{"compound": "Mo2S2SeTe", "space_group": "P3m1", "system": "(0001) biaxial strain, ε = -2%", "method": "rev-vdW-DF2", "strain energy E_s [meV atom⁻¹]": 11.82, "⟨σ_∥⟩ (tension positive) [GPa]": -4.740}